- Bi2Sb2Te3 in No. 166: rev-vdW-DF2 net magnetic moment μ 0.00 μB/atom
- La2Bi3Te3I9 in Cm: HSE06+D3 calculated smallest direct gap 1.13 eV, density 6.34 g cm⁻³, energy relative to competing phases 81 meV per atom